With rev-vdW-DF2, we obtain for the reaction cyclo[CCH(O)CHCHCH]* → cyclo[CCHCHCHCH]* + O* on Cu(111) (remark: this method missed its lab check) an activation energy from the adsorbed reactant of 0.66 eV.
With DD-r2SCAN, we obtain for the Cd–Zn complex (Cd_{Ga}–Zn_{Ga}) in zinc-blende GaP (in its lowest form at each charge) (remark: the pair may not be bound; not checked against measurements) a min eig(P_ij), elastic dipole tensor, q = -2, E_F − E_VBM = 0 (positive for expansion) of 4.8 eV, a middle principal elastic dipole moment at charge -2, Fermi level at VBM (sign convention: positive expands the crystal) of 5.0 eV and a largest principal value of the elastic dipole tensor in charge state -2 with the Fermi level at the VBM (positive for lattice expansion) of 5.3 eV.
With r2SCAN meta-GGA, we obtain for diffusion of C along the fcc Ir Σ5 (210)[001] symmetric tilt GB (remark: this method missed its lab check) a segregation energy, E_seg, with respect to the most stable bulk site in Ir (negative for attraction) of -1.69 eV.
Calculations on interstitial Cu atom in the vicinity of the a-Al2O3/a-InGaZn4O7 interface (1.8 Å into the amorphous Al2O3 from interface 1, bonded to 4 O at charge +3, bonded to 4 O at charge +1, Fermi level at the VBM of amorphous InGaZn4O7, against fcc Cu) with HSE06 hybrid DFT (remark: one site in one model; not converged with the cell's size; a hybrid's energy for a metal is a doubtful reference; not checked against measurements) yield a defect formation energy in charge state +3 of -3.65 eV and a defect formation energy in charge state +2 of -3.42 eV.